First-principles data

AlN (aluminum nitride), Pd at the Al position (Pd$_{\mathrm{Al}}$), charge +2, spin 1/2, about Cs symmetry, nucleus: Al with 4 N at 1.86 to 1.90 Å, 3.21 Å from the atom with the most spin, mean of 2 alike; DD-PBE0 on HSE06 geometries (remark: the isotropic part lacks core polarization); isotropic ²⁷Al hyperfine coupling a: -4.04 MHz; axial ²⁷Al hyperfine coupling b (A∥ = a + 2b): 1.63 MHz